Calculated properties

KOsAlH6 in P312 / MS2 (remark: doubtful: it includes the strain energy of another functional's geometry) / enthalpy of formation: -0.23 eV atom⁻¹
ε-tantalum(III) nitride in No. 189 / DFT-PBEsol / mean density of states in a window of roughly ±0.2 eV centred on E_F: 0.098 states/eV per atom / energy relative to the WC-type phase: -5.830 meV per atom
Ca2MoAgO6 in No. 12 / MACE-MPA-0 (machine-learned potential) / frequency of the lowest Γ-point optical mode (negative values denote imaginary frequencies): -91.55 cm⁻¹
CrPt5 in No. 65 / PET-OMat-S (machine-learned potential) / frequency of the lowest Γ-point optical mode (negative values denote imaginary frequencies): 89.19 cm⁻¹